Computed values

Within DFT-PBEsol, a single Ta adatom at a close-packed step of Nb(110) is found to have a distance to the nearest Nb atom at the step's foot of 2.53 Å, a Bader partial charge at the base of the step of -0.22 e and an absolute Hirshfeld spin moment at the foot of the step of 0.00 Bohr magnetons.